DFT results

With r2SCAN ΔSCF on r2SCAN+rVV10 geometries, we obtain for a surface Ta atom (bonded to 10 Ta, and to 2 C and Pt of the adsorbate; 0.1 Å above the adsorbate-free surface's top heavy atom; one of 2 alike) beside reacted Pt(MeCp)Me3 (split into C8H13Pt (on Ta) and CH3 (on Ta)) on clean Ta(110) (coverage 0.81 per nm²) (remark: its lab check passed, but had no case like this; other products may be lower) an E_B(Ta 4f7/2) (E_F = 0, calibrated to one experimental line) of 22.18 eV, a Ta 4f7/2 relative binding energy (substrate line set to zero) of 0.62 eV, a Ta 4f7/2 initial-state shift vs. the substrate line of 0.66 eV and a final-state contribution to the Ta 4f7/2 core-level shift relative to the substrate peak of -0.04 eV.

Calculations on a surface Ta atom (bonded to 5 N, and to Cl of the adsorbate; 0.7 Å below the adsorbate-free surface's top heavy atom; one of 2 alike) beside intact adsorbed ZrCl4 on distorted form of the adsorbate-free c-TaN(100) surface (coverage 0.65 per nm²) with r2SCAN ΔSCF on r2SCAN+rVV10 geometries (remark: its lab check passed, but had no case like this; the thin slab distorts; the surface is metastable, as it has a lower form; the slab is probably too thin, so it may be 0.4 eV off; its calibration, in a metal, may not carry over) yield an E_B(Ta 4f7/2) (E_F = 0, calibrated to one experimental line) of 24.09 eV.